[SevenNet-0 (machine-learned potential)] Cd2BiSbO6 [R-3, No. 148] (remark: without LO-TO splitting): top optical phonon = 601 cm⁻¹
[LDA] CsScS2 [P63/mmc], -4.5% uniaxial strain along [1-100], other dimensions held (remark: without LO-TO splitting): top optical phonon = 393 cm⁻¹
[HSE06] Na2Rh [Fm-3m] (remark: doubtful: the run may have ended in a false, metastable or unconverged electronic or spin state; without LO-TO splitting): top optical phonon = 120 cm⁻¹
[PBEsol] Hf5Au [P4/mmm, No. 123] (remark: without LO-TO splitting): top optical phonon = 146 cm⁻¹
[PBEsol] Y2ScInN4 [Cmmm, No. 65], -1.2% biaxial strain in the (001) plane (remark: without LO-TO splitting): top optical phonon = 629 cm⁻¹
[Stillinger-Weber (force field)] Hg2ZnSeTe2 [Imm2, No. 44], at 3 GPa (remark: without LO-TO splitting): top optical phonon = 309 cm⁻¹
[r²SCAN] ordered NbW0.5Mo0.5 [Pmmm, No. 47] (remark: without LO-TO splitting): top optical phonon = 276 cm⁻¹
[r²SCAN] MgCdHgTe3 [P-4m2, No. 115] (remark: without LO-TO splitting): top optical phonon = 275 cm⁻¹